Calculated properties

* Pd3CuIn4 (#229): r2SCAN meta-GGA ratio of the second-greatest to the greatest of the three principal plasma energies 1, share of sunlight that a flat surface absorbs 30 %, transmittance of daylight through a film 10 nm thick 33 %, plasmonic quality −ε1/ε2 at 633 nm 0.56, reflectance at 633 nm 61 %, contrast of the reflectance between polarisations at 633 nm 0 points
* La2Pd3Si5 (Ibam): r2SCAN meta-GGA ratio of the second-greatest to the greatest of the three principal plasma energies 0.79, share of sunlight that a flat surface absorbs 45 %, transmittance of daylight through a film 10 nm thick 26 %, plasmonic quality −ε1/ε2 at 250 nm 0.08, reflectance at 250 nm 41 %, contrast of the reflectance between polarisations at 250 nm 4 points
* C15 MgCu2: r2SCAN meta-GGA ratio of the second-greatest to the greatest of the three principal plasma energies 1, share of sunlight that a flat surface absorbs 18 %, transmittance of daylight through a film 10 nm thick 38 %, plasmonic quality −ε1/ε2 at 800 nm 5.16, reflectance at 800 nm 93 %, contrast of the reflectance between polarisations at 800 nm 0 points
* Zr13Tc2 (#87): r2SCAN meta-GGA ratio of the second-greatest to the greatest of the three principal plasma energies 1, share of sunlight that a flat surface absorbs 39 %, transmittance of daylight through a film 10 nm thick 21 %, plasmonic quality −ε1/ε2 at 633 nm 0.00, reflectance at 633 nm 54 %, contrast of the reflectance between polarisations at 633 nm 2 points
* Zr2CN (#12): r2SCAN meta-GGA ratio of the second-greatest to the greatest of the three principal plasma energies 0.98, share of sunlight that a flat surface absorbs 42 %, transmittance of daylight through a film 10 nm thick 69 %, plasmonic quality −ε1/ε2 at 633 nm 0.32, reflectance at 633 nm 35 %, contrast of the reflectance between polarisations at 633 nm 7 points
* CaHf3S6 (#141): r²SCAN+rVV10 ratio of the second-greatest to the greatest of the three principal plasma energies 1, share of sunlight that a flat surface absorbs 68 %, transmittance of daylight through a film 10 nm thick 83 %, plasmonic quality −ε1/ε2 at 633 nm 0.00, reflectance at 633 nm 11 %, contrast of the reflectance between polarisations at 633 nm 4 points
* Ru2HfGa (#225): r2SCAN meta-GGA ratio of the second-greatest to the greatest of the three principal plasma energies 1, share of sunlight that a flat surface absorbs 49 %, transmittance of daylight through a film 10 nm thick 21 %, plasmonic quality −ε1/ε2 at 633 nm 0.00, reflectance at 633 nm 47 %, contrast of the reflectance between polarisations at 633 nm 0 points
* Cu2In9O2N6 (#119): r2SCAN meta-GGA ratio of the second-greatest to the greatest of the three principal plasma energies 1, share of sunlight that a flat surface absorbs 66 %, transmittance of daylight through a film 200 nm thick 1 %, plasmonic quality −ε1/ε2 at 555 nm 0.00, reflectance at 555 nm 22 %, contrast of the reflectance between polarisations at 555 nm 2 points
* Zr3N2 (#62): r2SCAN meta-GGA ratio of the second-greatest to the greatest of the three principal plasma energies 0.78, share of sunlight that a flat surface absorbs 42 %, transmittance of daylight through a film 10 nm thick 22 %, plasmonic quality −ε1/ε2 at 532 nm 0.13, reflectance at 532 nm 56 %, contrast of the reflectance between polarisations at 532 nm 6 points
* beta-LiPb (#221): r2SCAN meta-GGA ratio of the second-greatest to the greatest of the three principal plasma energies 1, share of sunlight that a flat surface absorbs 5 %, transmittance of daylight through a film 10 nm thick 44 %, plasmonic quality −ε1/ε2 at 633 nm 11.92, reflectance at 633 nm 97 %, contrast of the reflectance between polarisations at 633 nm 0 points
* Ag3In8Ga (#139): r2SCAN meta-GGA ratio of the second-greatest to the greatest of the three principal plasma energies 1, share of sunlight that a flat surface absorbs 19 %, transmittance of daylight through a film 10 nm thick 16 %, plasmonic quality −ε1/ε2 at 633 nm 1.38, reflectance at 633 nm 83 %, contrast of the reflectance between polarisations at 633 nm 1 points
* L12 Mg3Sn: r2SCAN meta-GGA ratio of the second-greatest to the greatest of the three principal plasma energies 1, share of sunlight that a flat surface absorbs 29 %, transmittance of daylight through a film 10 nm thick 9 %, plasmonic quality −ε1/ε2 at 800 nm 0.51, reflectance at 800 nm 67 %, contrast of the reflectance between polarisations at 800 nm 0 points
* cubic tantalum(IV) carbide: r²SCAN+rVV10 ratio of the second-greatest to the greatest of the three principal plasma energies 1, share of sunlight that a flat surface absorbs 29 %, transmittance of daylight through a film 10 nm thick 45 %, plasmonic quality −ε1/ε2 at 633 nm 1.05, reflectance at 633 nm 68 %, contrast of the reflectance between polarisations at 633 nm 0 points
* HgGeSe (P21/m): r²SCAN+rVV10 ratio of the second-greatest to the greatest of the three principal plasma energies 0.99, share of sunlight that a flat surface absorbs 48 %, transmittance of daylight through a film 200 nm thick 0.00 %, plasmonic quality −ε1/ε2 at 555 nm 0.00, reflectance at 555 nm 52 %, contrast of the reflectance between polarisations at 555 nm 3 points
* Zr4C3Br2 (#164): r2SCAN meta-GGA ratio of the second-greatest to the greatest of the three principal plasma energies 1, share of sunlight that a flat surface absorbs 59 %, transmittance of daylight through a film 200 nm thick 1 %, plasmonic quality −ε1/ε2 at 555 nm 0.00, reflectance at 555 nm 26 %, contrast of the reflectance between polarisations at 555 nm 20 points
* Ca4InPb3 (#229): r2SCAN meta-GGA ratio of the second-greatest to the greatest of the three principal plasma energies 1, share of sunlight that a flat surface absorbs 26 %, transmittance of daylight through a film 10 nm thick 55 %, plasmonic quality −ε1/ε2 at 800 nm 2.47, reflectance at 800 nm 86 %, contrast of the reflectance between polarisations at 800 nm 0 points
* Cu14ZnSi4 (#122): r2SCAN meta-GGA ratio of the second-greatest to the greatest of the three principal plasma energies 0.99, share of sunlight that a flat surface absorbs 34 %, transmittance of daylight through a film 10 nm thick 23 %, plasmonic quality −ε1/ε2 at 633 nm 0.27, reflectance at 633 nm 59 %, contrast of the reflectance between polarisations at 633 nm 0 points
* CrO2 (chromium(IV) oxide) (#60): r²SCAN+rVV10 (remark: only rough, in a semimetal) ratio of the second-greatest to the greatest of the three principal plasma energies 0.91
* CaLu3CO3 (#160): r2SCAN meta-GGA ratio of the second-greatest to the greatest of the three principal plasma energies 1, share of sunlight that a flat surface absorbs 59 %, transmittance of daylight through a film 200 nm thick 3 %, plasmonic quality −ε1/ε2 at 555 nm 0.00, reflectance at 555 nm 13 %, contrast of the reflectance between polarisations at 555 nm 5 points
* Ni2Ir (#63): r2SCAN meta-GGA ratio of the second-greatest to the greatest of the three principal plasma energies 0.79, share of sunlight that a flat surface absorbs 29 %, transmittance of daylight through a film 10 nm thick 12 %, plasmonic quality −ε1/ε2 at 633 nm 0.38, reflectance at 633 nm 69 %, contrast of the reflectance between polarisations at 633 nm 3 points
* Ti10O13N3 (#63): r2SCAN meta-GGA ratio of the second-greatest to the greatest of the three principal plasma energies 0.20, share of sunlight that a flat surface absorbs 68 %, transmittance of daylight through a film 200 nm thick 5 %, plasmonic quality −ε1/ε2 at 555 nm 0.00, reflectance at 555 nm 13 %, contrast of the reflectance between polarisations at 555 nm 6 points
* Al3Ti8O16 (P-4m2), wavelength: 633, thickness: 10: r2SCAN meta-GGA (remark: only rough, in a semimetal) ratio of the second-greatest to the greatest of the three principal plasma energies 0.61
* ScNi (#221): r²SCAN+rVV10 ratio of the second-greatest to the greatest of the three principal plasma energies 1, share of sunlight that a flat surface absorbs 40 %, transmittance of daylight through a film 10 nm thick 51 %
* Ca5Sm2Rh (#166): r2SCAN meta-GGA ratio of the second-greatest to the greatest of the three principal plasma energies 1, share of sunlight that a flat surface absorbs 37 %, transmittance of daylight through a film 10 nm thick 52 %, plasmonic quality −ε1/ε2 at 633 nm 0.83, reflectance at 633 nm 60 %, contrast of the reflectance between polarisations at 633 nm 0 points
* Hg2In3 (#139): r2SCAN meta-GGA ratio of the second-greatest to the greatest of the three principal plasma energies 1, share of sunlight that a flat surface absorbs 13 %, transmittance of daylight through a film 10 nm thick 18 %, plasmonic quality −ε1/ε2 at 633 nm 1.52, reflectance at 633 nm 82 %, contrast of the reflectance between polarisations at 633 nm 2 points
* Ta9As (#63): r²SCAN+rVV10 ratio of the second-greatest to the greatest of the three principal plasma energies 0.51, share of sunlight that a flat surface absorbs 39 %, transmittance of daylight through a film 10 nm thick 24 %, plasmonic quality −ε1/ε2 at 633 nm 0.00, reflectance at 633 nm 54 %, contrast of the reflectance between polarisations at 633 nm 2 points
* Sb5Te4 (#164): r²SCAN+D4 ratio of the second-greatest to the greatest of the three principal plasma energies 1, share of sunlight that a flat surface absorbs 24 %, mean ε2 of the transitions between bands from 800 to 2500 nm 60.3
* La4Os6O19 (#197): r2SCAN meta-GGA (remark: only rough, in a semimetal) ratio of the second-greatest to the greatest of the three principal plasma energies 0.80
* Li2BaMg4 (#139): r2SCAN meta-GGA ratio of the second-greatest to the greatest of the three principal plasma energies 0.86, share of sunlight that a flat surface absorbs 28 %, transmittance of daylight through a film 10 nm thick 29 %, plasmonic quality −ε1/ε2 at 350 nm 1.64, reflectance at 350 nm 68 %, contrast of the reflectance between polarisations at 350 nm 7 points
* Rh2Ir (I41/amd): r2SCAN meta-GGA ratio of the second-greatest to the greatest of the three principal plasma energies 1, share of sunlight that a flat surface absorbs 17 %, transmittance of daylight through a film 10 nm thick 9 %, plasmonic quality −ε1/ε2 at 633 nm 0.94, reflectance at 633 nm 80 %, contrast of the reflectance between polarisations at 633 nm 0 points
* Y3GeSi5 (#189): r2SCAN meta-GGA ratio of the second-greatest to the greatest of the three principal plasma energies 1, share of sunlight that a flat surface absorbs 29 %, transmittance of daylight through a film 10 nm thick 21 %, plasmonic quality −ε1/ε2 at 555 nm 0.95, reflectance at 555 nm 70 %, contrast of the reflectance between polarisations at 555 nm 28 points
* TaAs (P-6m2): r²SCAN+rVV10 ratio of the second-greatest to the greatest of the three principal plasma energies 0.72, share of sunlight that a flat surface absorbs 51 %, transmittance of daylight through a film 10 nm thick 21 %, plasmonic quality −ε1/ε2 at 633 nm 0.00, reflectance at 633 nm 51 %, contrast of the reflectance between polarisations at 633 nm 6 points